DFT results

crystal & symmetry & case & functional & remark & result \\
\hline
TiSc$_{4}$N$_{5}$ & I4/mmm & $\mathrm{V_{Sc}}^{0}$ (site 2 of 2), 50-atom simulation cell & DFT-PBEsol & - & density of electronic states g(E) within roughly 0.4 eV on either side of the Fermi level 0.097 states/eV per atom \\
Ni$_{2}$PtCo(100) & I-4m2 & film thickness 5.4 Å & HISS & - & theoretical band gap 0.00 eV \\
Sn$_{4}$RhLa$_{2}$(110) & Amm2 & film thickness 4.8 Å & HSE12s & doubtful: it includes the strain energy of another functional's geometry & surface formation energy 0.94 J/m2 \\
MoW$_{2}$Se$_{2}$Te$_{4}$ & P-6m2 & $\mathrm{W_{Te}}^{0}$ (site 2 of 2), relative to the pure elements, supercell of 36 atoms & rVV10 & - & E$_{f}$ 4.02 eV \\
Zn$_{2}$HgSe$_{3}$(010) & Cc & film thickness 6.2 Å & DFT-r2SCAN & - & EA 4.02 eV \\
niobium diarsenide & C2/m & - & MACE-MPA-0 (machine-learned potential) & - & E$_{form}$ -0.55 eV/atom \\
Zn$_{2}$HgO$_{3}$ & Fdd2 & - & AM05 & - & theoretical largest eigenvalue gap in the neighborhood of the Fermi level 0.335 eV; theoretical HOMO-LUMO gap 0.018 eV \\
ReUB$_{3}$ & P6$_{3}$/mmc & $\mathrm{Sc_{U}}$, substitution level 1/12 & r2SCAN+D3(BJ)+SOC & doubtful & density of electronic states g(E) within roughly 0.4 eV on either side of the Fermi level 0.585 states/eV per atom \\
Zn$_{2}$SeTe(010) & Cm & film thickness 8.3 Å & DFT-HSE06 & - & surface formation energy 0.28 J/m2 \\
Cu2SnTe3 & Imm2 & Hg substituting for Cu, 1 in 10 & DFT (LDA) & - & density of electronic states g(E) within roughly 0.4 eV on either side of the Fermi level 0.319 states/eV per atom \\
Hf6Ti6AlIn3 & Fmm2 & - & DFT-r2SCAN & - & E$_{form}$ -0.17 eV/atom \\
orthorhombic AgCNS & Pnnm & vanadium-for-Ag substitution, substitution level 1/8 & DFT-PBEsol & doubtful & largest local spin magnetic moment μ$_{spin}$ 2.166 Bohr magnetons \\
Cd$_{2}$Rb$_{2}$OSe$_{2}$(010) & C2/m & film thickness 10.6 Å & DFT-PBEsol & - & surface formation energy 0.43 J/m2 \\
KBaBi & - & (11-20) film, about 12 Å thick, with Rb for the outermost K & DFT-HSE06 & - & ionisation energy 2.40 eV \\
monoclinic zinc tungsten oxide & - & $\mathrm{Sn_{W}}$, substitution level 1/4 & HSEsol & - & theoretical largest eigenvalue gap in the neighborhood of the Fermi level 2.433 eV; theoretical HOMO-LUMO gap 1.874 eV; net spin magnetization integrated over the cell 2 Bohr magnetons; largest local spin magnetic moment μ$_{spin}$ 0.734 Bohr magnetons \\
VMoSe$_{4}$ & P-6m2 & neutral vanadium-on-Mo antisite, 24-atom simulation cell & r2SCAN+D3(BJ) & - & density of electronic states g(E) within roughly 0.4 eV on either side of the Fermi level 0.265 states/eV per atom; spin polarization ratio near the Fermi energy -9.26 %; net spin magnetization integrated over the cell 4.663 Bohr magnetons; largest local spin magnetic moment μ$_{spin}$ 1.109 Bohr magnetons \\